DFT results

B3LYP-D4/C-PCM with no outer waters predicts that aqueous [VO2(O2)(OH)]²⁻ (roughly trigonal bipyramidal, singlet, ligand bound by 2 O; ligand, in any protonation state: peroxide) has a shortest V–O bond distance to the ligand of 1.886 Å, a longest bond length from V to the ligand's O of 1.914 Å, a V–O_oxo distance of 1.655 Å and a V–O distance to the hydroxido ligand of 1.908 Å.